First-principles data

LAK on r²SCAN geometries gives a Ga atom (neighbours O at 1.80, 1.83 and 1.87 Å; H at 1.64 Å; nearest metal Zn at 3.12 Å; 1.64 Å from the defect) at an O vacancy holding one H (charge +1; as H on metal; the missing O was bonded to 3 In and 1 Ga; nearest metals Ga at 1.9 Å, In at 2.3 Å, In at 2.5 Å, In at 2.8 Å and In at 3.5 Å) in amorphous In-Ga-Zn oxide (In:Ga:Zn = 10:1:1) (remark: such values missed their lab check; a learned potential made the glass) a C_Q(⁷¹Ga) of -8.7 MHz and an EFG asymmetry parameter η of 0.46.
r²SCAN+rVV10 gives C₂H₆ on hydroxylated monoclinic HfO₂(001) with 7.6 bridging OH per nm² (molecularly adsorbed at 0.95 per nm²) a surface distortion energy of 0.01 eV, an adsorbate preparation energy of 0.01 eV, an adsorbate-surface interaction energy relative to the deformed fragments of -0.36 eV and a ΔEc,nl on adsorption (nonlocal dispersion term) of -0.20 eV.
harmonic transition-state theory on r²SCAN+rVV10//rev-vdW-DF2 gives NH₃* + F* → NH₂* + HF* on Si-terminated Mo₅Si₃(110) (remark: the same calculation in rev-vdW-DF2 missed its lab check on barriers; a lower minimum lies just before the saddle) a common logarithm of the rate constant of the forward reaction in s⁻¹ per site, at 200 °C and unit coverages of -0.1, a common logarithm of the rate constant of the forward reaction in s⁻¹ per site, at 300 °C and unit coverages of 2.0 and a common logarithm of the rate constant of the forward reaction in s⁻¹ per site, at 400 °C and unit coverages of 3.4.
DFT-r2SCAN predicts that a free-standing 0.7 nm thick (100) film of Ru2Si [Pnma] (16 atomic layers, both faces Ru-terminated and cut 0.18 Å above the next Si layer, 300 K, current along [010], by projection on atomic spheres) (remark: magnetic here, unlike the bulk, perhaps spuriously; functionals differ widely on its moments) has a ballistic conductance projected onto layer 7 from the top (Ru), normalised to the total of 6.6 % and a ballistic conductance projected onto layer 8 from the top (Si), normalised to the total of 0.4 %.
DFT-r2SCAN gives brittle cleavage along a (10-10) sheet of S solutes occupying N lattice sites in hexagonal tantalum mononitride (TaN) [P-6m2] (WC-type structure, 2.95 S per nm² or 1 per 4 primitive surface cells, neutral cell, cleaved between planes 1.70 Å apart, N-terminated on one side and Ta-terminated on the other) (remark: r2SCAN probably overstates the clean faces' magnetism) a traction at a rigid opening displacement of 0.25 Å of 44.5 GPa, a traction at a rigid opening displacement of 0.45 Å of 56.4 GPa, a traction at a rigid opening displacement of 0.55 Å of 57.6 GPa, a traction at a rigid opening displacement of 0.65 Å of 56.4 GPa, a traction at a rigid opening displacement of 0.9 Å of 43.1 GPa and a traction at a rigid opening displacement of 1.4 Å of 9.12 GPa.
optB88-vdW//rev-vdW-DF2 gives the reaction (Cp)* → cyclo[CCHCHCHCH]* + H* on Si-terminated PtSi(011) (axes b < a < c) precovered with 15.8 Si per nm² (1.58 nm² surface supercell) (remark: the same calculation in rev-vdW-DF2 missed its lab check on clean surfaces' barriers; the surface itself rearranges; the layer rearranges into a higher form than its reference, and a lower one may exist; an adsorbed state may be short-lived; the search may have missed a lower arrangement of the layer) an energy barrier for the surface reaction from the adsorbed initial state of 1.44 eV.
harmonic transition-state theory on RPBE//rev-vdW-DF2 predicts that the reaction Ir(C2H4)2(acac)* + O* → Ir(CH3C(O)CC(CH3)O)(C2H4)2* + OH* on Ir(111) precovered with 7.4 O per nm² (1.61 nm² cell, acac: acetylacetonate) (remark: may be too fast, as any rise to the separated fragments isn't counted) has a common logarithm of the rate constant of the forward reaction in s⁻¹ per site, at 200 °C and unit coverages of -0.7, a common logarithm of the rate constant of the forward reaction in s⁻¹ per site, at 300 °C and unit coverages of 1.7 and a common logarithm of the rate constant of the forward reaction in s⁻¹ per site, at 400 °C and unit coverages of 3.4.
DFT-r2SCAN predicts that the O-site F dopant in amorphous InGaZnO (In/Ga/Zn = 1/1/4) (threefold O site in the pristine host, with Ga at 1.82 Å and Zn at 1.89 and 1.92 Å) (remark: a learned potential made the glass; not checked against measurements; one site in one model) has a Fermi level, counted upwards from the conduction band minimum, at which the ion takes two electrons and parts into a neutral O vacancy and a distant ion (charge +1) of 0.59 eV.
DFT-r2SCAN gives substitutional beryllium on the gallium site (BeGa) in CuAu-I ordered InGaAs₂ [P-4m2] (In and Ga in alternate (001) planes (the real alloy is mostly random), charge -1, D2d symmetry, atom: the defect's Be, with 4 As as neighbours) a highest local vibrational mode (LVM) frequency with only this atom allowed to move of 415 cm-1, an Einstein-oscillator wavenumber ν̃_E for one atom vibrating along its second-stiffest axis in an otherwise rigid lattice of 414 cm-1 and a single-atom vibrational frequency in the softest direction with all other atoms frozen of 410 cm-1.
HSE06 on r²SCAN geometries predicts that an O atom (bonded to 2 In and 1 Ga; 3.21 Å from the defect) at an O vacancy (charge 0; the missing O was bonded to 2 In, 1 Ga and 1 Zn; nearest metals In at 1.7 Å, In at 1.9 Å, Zn at 2.6 Å, Ga at 3.2 Å and Ga at 3.3 Å) in amorphous oxide with a metal composition of In:Ga:Zn = 5:1:3 (remark: such values missed their lab check; a learned potential made the glass) has a ¹⁷O NMR quadrupolar coupling parameter C_Q of -3.47 MHz.
harmonic transition-state theory on optB88-vdW//rev-vdW-DF2 gives HCOOH* → COOH* + H* on Mo(321) already carrying 3.0 × 10¹⁴ (CH₃)₃CN/cm² (1.67 nm² surface supercell) (remark: the same calculation in rev-vdW-DF2 missed its lab check on clean surfaces' barriers; the layer has a lower arrangement that the search missed; counts from the reactant's rearranged layer; the search may have missed a lower arrangement of the layer; any barrier to entering the layer is left out) a log10 of the reactive sticking coefficient at 300 °C, neglecting site blocking by the layer of 0.0.
DFT-r2SCAN predicts that a Zn atom (bonded to 4 O; 3.56 Å from the defect) at an O vacancy holding two H (charge +2; as one H on metal and a hydroxyl; the missing O was bonded to 1 In and 3 Zn; nearest metals In at 1.9 Å, Zn at 2.2 Å, Zn at 2.2 Å, Zn at 2.3 Å and In at 3.3 Å) in amorphous In-Zn-O with In:Zn = 1:3 (remark: such values missed their lab check; a learned potential made the glass) has a ⁶⁷Zn quadrupolar coupling constant C_Q of 12.8 MHz and an EFG asymmetry parameter η of 0.53.
ωB97X-D3(BJ) predicts that YCl₃ + AlH(CH₃)₂ → YHCl₂ + Al(CH₃)₂Cl (gas-phase ligand exchange) has a length of the first reactant's yttrium–chlorine bond undergoing reaction of 2.43 Å, a Mayer's bond order for the reacting yttrium-chlorine bond in the first-listed reactant of 1.02, a Hirshfeld charge of Y in the first reactant of 0.87 e, an internuclear distance of the reacting Al–H bond in the second reactant of 1.59 Å, an Al–H Mayer bond order in the second reactant (reacting bond) of 0.94 and a Hirshfeld charge on Al in the second reactant of 0.55 e.
LAK on r²SCAN geometries predicts that a Ga atom (bonded to 5 O; to 4 O without the defect; 3.82 Å from the defect) at an O vacancy (charge +2; the missing O was bonded to 1 Ga and 3 Zn; nearest metals Ga at 2.0 Å, Zn at 2.1 Å, Zn at 2.6 Å, Zn at 2.7 Å and Ga at 3.2 Å) in amorphous Ga-Zn-O with Ga:Zn = 1:5 (remark: such values missed their lab check; a learned potential made the glass) has a C_Q(⁷¹Ga) of 8.4 MHz.
LAK on r²SCAN geometries predicts that a Ga atom (bonded to 4 O; 2.71 Å from the defect) at an O vacancy holding one H (charge -1; as H on metal; the missing O was bonded to 2 Ga and 1 Zn; nearest metals Ga at 1.2 Å, Ga at 1.8 Å, Zn at 2.1 Å, Ga at 3.4 Å and Ga at 3.7 Å) in amorphous Ga-Zn oxide (Ga:Zn = 1:1) (remark: such values missed their lab check; a learned potential made the glass; metals trap two of the electrons; the sign means little, as η is near 1) has a C_Q(⁷¹Ga) of -23.8 MHz.
LAK on r²SCAN geometries predicts that a Ga atom (bonded to 4 O and 1 H; to 4 O without the defect; 1.92 Å from the defect) at interstitial H (charge -1; as H on metal; nearest metals Ga at 1.7 Å, Ga at 1.9 Å, Ga at 2.8 Å, Ga at 2.9 Å and In at 3.3 Å) in amorphous oxide with a metal composition of In:Ga:Zn = 3:2:1 (remark: such values missed their lab check; a learned potential made the glass; usually not the lowest form at this charge) has a C_Q(⁷¹Ga) of 15.8 MHz.
HISS gives oxygen-vacancy–sulfur complex near the interface of an amorphous HfO₂ film on amorphous In₂O₃ (5.4 Å into the a-HfO₂ from interface 1) (remark: one site in one model; the defect moves or rebonds away from this site; includes a wider rearrangement of the stack; an unsure charge correction; its depth differs with its charge; the same calculation in HSE06 missed its lab check) a (+6/0) charge transition level above the VBM of amorphous In₂O₃ of 2.72 eV.
G0W0@ωB97X-D3(BJ)//ωB97X-D3(BJ) gives gaseous SnMeBr3 (name: tribromo(methyl)tin) (remark: not checked against measurements) a vertical ionization energy from occupied level 2 (counted from the HOMO, degenerate levels as one) of 10.8 eV, a vertical ionization energy from occupied level 3 (counted from the HOMO, degenerate levels as one) of 11.3 eV, a vertical ionization energy from occupied level 4 (counted from the HOMO, degenerate levels as one) of 12.6 eV, a vertical ionization energy from occupied level 5 (counted from the HOMO, degenerate levels as one) of 15.3 eV, a vertical ionization energy from occupied level 6 (counted from the HOMO, degenerate levels as one) of 16.5 eV and a vertical ionization energy from occupied level 7 (counted from the HOMO, degenerate levels as one) of 23.3 eV.
binary-encounter-Bethe (BEB) theory on Hartree-Fock orbitals with an ωB97M-V threshold predicts that gaseous W(PF3)4 (name: tetrakis(trifluorophosphine)tungsten) (remark: not checked against measurements) has an electron-impact TICS at 70 eV of 23.4 Å², an electron-impact TICS at 100 eV of 24.7 Å², an electron-impact TICS at 200 eV of 22.2 Å², an electron-impact TICS at 500 eV of 14.5 Å² and an electron-impact TICS at 1000 eV of 9.17 Å².
r²SCAN ΔSCF on r²SCAN+rVV10 geometries predicts that a surface W atom (bonded to O and 10 W, and to N of the adsorbate; 1.1 Å below the adsorbate-free surface's top heavy atom) beside the adsorbed product of the step NH3 → NH2* + H* (NH3 dissociates at a bond to H) on (110) surface of tungsten with a 2×1 superstructure of oxygen in threefold hollows at half-monolayer coverage (surface concentration Γ = 0.88 nm⁻²) (remark: its lab check passed, but had no case like this; the product may have lower forms) has a W 4f7/2 core-level binding energy (CLBE, Fermi-level reference, aligned to one measured peak) of 31.70 eV, a W 4f7/2 binding energy shift relative to the substrate peak of 0.31 eV, an initial-state contribution to the substrate-referenced tungsten 4f7/2 binding-energy shift of 0.44 eV and a W 4f7/2 final-state shift vs. the substrate line of -0.13 eV.
r²SCAN+rVV10 predicts that a single titanium atom supported on bare α-Al₂O₃(0001) has a shortest distance to an O atom at the most stable adsorption site of 2.09 Å, a vertical adatom height in the most favourable adsorption site, referenced to the clean surface's outermost atom of 1.34 Å, a q_Bader at the most stable adsorption site of 1.14 e and an unsigned Hirshfeld spin moment of the adatom in its ground-state adsorption site of 1.77 μB.
DFT-r2SCAN predicts that oxygen vacancy (V_O) in the vicinity of the HfO₂/GaN(0001) interface (N-face (000-1) GaN/a-HfO₂ interface 2, site 3.9 Å into the HfO₂, bonded to 4 Hf, EF = E_VBM of GaN, μ from O₂ molecules) (remark: one site in one model; the defect moves or rebonds away from this site; a lower structure may be missing; not checked against measurements) has a formation energy of the +2 charge state of 0.55 eV.
binary-encounter-Bethe (BEB) theory on G0W0 levels//ωB97X-D3(BJ) predicts that gaseous IF3 (name: iodine trifluoride) (remark: this method missed its lab check) has a peak electron-impact total ionization cross section (TICS) of 7.73 Å².
DFT-r2SCAN gives the (0001) surface plane of hexagonal tantalum disilicide (TaSi₂) [P6₂22] (C40 structure, 19.7 Å thick slab, relaxed (1×1) surface cell, cleaved at an interlayer spacing of 2.19 Å, mixed Ta–Si termination on both surfaces) a work function φ of 4.22 eV. When TaSi2 (P6222) is measured, the work function is 4.71 eV (298 K).